crystal	symmetry	method	G_H [GPa]	modulus of elasticity (Hill average) [GPa]	single-crystal elastic constant C11 [GPa]	single-crystal elastic constant C12 [GPa]	single-crystal elastic constant C13 [GPa]	single-crystal elastic constant C33 [GPa]
tetragonal YScIn2N4	P4/mmm	PET-OMAD-S (machine-learned potential)	108.9	268.6	333.1	72.64	100.9	297.5